First-principles data

| crystal | space group | method | result |
|---|---|---|---|
| CsPO3 | P-421c | r2SCAN | density 3.78 g/cm³; signed distance to the hull of all other phases (positive above) 17 meV/atom; cohesive energy (E_coh) 4.95 eV atom⁻¹ |
| Al₃Na₄Ge₃O₁₂I sodalite | - | r2SCAN | density 3.05 g/cm³; signed distance to the hull of all other phases (positive above) -17 meV/atom; cohesive energy (E_coh) 5.07 eV atom⁻¹ |
| NbTaAl₂Na₄O₁₀ | P2₁, No. 4 | r2SCAN | density 4.46 g/cm³; cohesive energy (E_coh) 5.81 eV atom⁻¹ |
| Bi₃Ru | Im3̄, No. 204 | r2SCAN | density 10.56 g/cm³; cohesive energy (E_coh) 3.16 eV atom⁻¹; DOS(EF) 1.067 per eV per atom |